Calculated properties

| crystal | space group | system | method | remark | result |
|---|---|---|---|---|---|
| Zr4Ag | I4/m | (110) surface, 15.1 Å film | DFT-r2SCAN | - | near-Fermi-level density of states (DOS, window half-width ≈ 0.2 eV) 1.153 states/eV per atom |
| In$_{3}$Sn(100) | I4/mmm | 4.7 Å thick film | DFT-HSE06 | doubtful | near-Fermi-level density of states (DOS, window half-width ≈ 0.2 eV) 0.431 states/eV per atom |
| MgEr$_{2}$ | I4/mmm | - | DFT-PBEsol | doubtful | near-Fermi-level density of states (DOS, window half-width ≈ 0.2 eV) 11.59 states/eV per atom; near-E$_{F}$ spin polarization -93.00 % |
| Ta2IrAl3 | P63/mmc | (10-10) surface, 13.3 Å film | DFT-HSE06 | - | near-Fermi-level density of states (DOS, window half-width ≈ 0.2 eV) 0.368 states/eV per atom |